PBEsol gives VCuSe₂ [P6₃mc] a bulk modulus of 106 GPa.

PET-MAD-S 1.6 (machine-learned potential) gives ordered CdS₀.₂Se₀.₄Te₀.₄ [R3m] a bulk modulus of 60 GPa.

HISS+SOC gives barium metaniobate (BaNb₂O₆) [C2/m] a bulk modulus of 96 GPa.

HSE06 gives GdAuZn₂Ga [I4̄m2] a bulk modulus of 83 GPa.

LDA predicts that Sn3TeSe5 [R3] has a bulk modulus of 36 GPa.

PBEsol predicts that Sc₂Co₅IrB₄ [Cmmm] has a bulk modulus of 247 GPa.

SevenNet-0 (machine-learned potential) predicts that Ba5Te3SSe [Cm] has a bulk modulus of 34 GPa.

HSE06 gives K2SnCd2Te4 [C2/m] a bulk modulus of 20 GPa.

HSE06 gives LiGaSTe [Cc] a bulk modulus of 37 GPa.

PBEsol predicts that V₂TaC₂ [C2/c] has a bulk modulus of 242 GPa.

HSE06 gives MgNb₂Rh₃ [P4/mmm] a bulk modulus of 178 GPa.

PBEsol gives MgBeSe₂ [P4̄m2] a bulk modulus of 61 GPa.

SOGGA predicts that Mg7Ga [Fm-3m] has a bulk modulus of 41 GPa.

PET-OMat-S (machine-learned potential) predicts that AgCu₂InS₄ [I4̄2m] has a bulk modulus of 68 GPa.

PET-OMat-S (machine-learned potential) predicts that GaAl2B2N5 [Imm2] has a bulk modulus of 234 GPa.

MACE-MPA-0 (machine-learned potential) gives K₂H₆SiO₆ [R3̄] a bulk modulus of 34 GPa.

MACE-MPA-0 (machine-learned potential) gives Sn₂InN [R3̄m] a bulk modulus of 46 GPa.

PET-OMat-S (machine-learned potential) gives Y₂GeC [R3̄m] a bulk modulus of 78 GPa.

MEAM (force field) predicts that Mn5Co [P-62m] has a bulk modulus of 148 GPa.

PBEsol gives CsMgAgTe₂ [Cmme] a bulk modulus of 17 GPa.

MACE-MPA-0 (machine-learned potential) gives Ti₃Pt₂CoAl₃ [P6̄2m] a bulk modulus of 157 GPa.

PBEsol gives ZrInSi₂ [P4/mmm] a bulk modulus of 108 GPa.

PET-OMAD-S (machine-learned potential) gives WVPd4 [P4/mmm] a bulk modulus of 210 GPa.

HISS predicts that LuGeS [P4/nmm] has a bulk modulus of 92 GPa.

MACE-MPA-0 (machine-learned potential) gives HfRhCuSi₂ [I4̄m2] a bulk modulus of 170 GPa.

PBEsol predicts that Rb₃TlSi₂Se₆ [P1] has a bulk modulus of 13 GPa.

PET-OMat-S (machine-learned potential) predicts that Ti2PtSi2 [Immm] has a bulk modulus of 163 GPa.

PET-OMat-S (machine-learned potential) predicts that Pd₃HgO₆ [Cmmm] has a bulk modulus of 165 GPa.

MACE-MPA-0+D3(BJ) (machine-learned potential) predicts that Ca3PbGa4O10 [P1] has a bulk modulus of 126 GPa.

PET-OMAD-S (machine-learned potential) gives HfZr₂CN₂ [I4mm] a bulk modulus of 236 GPa.

PET-MAD-S 1.6 (machine-learned potential) gives FrKBr₂ [R3̄m] a bulk modulus of 12 GPa.

PET-OMat-S (machine-learned potential) predicts that NbV₃Ni₄ [I4mm] has a bulk modulus of 188 GPa.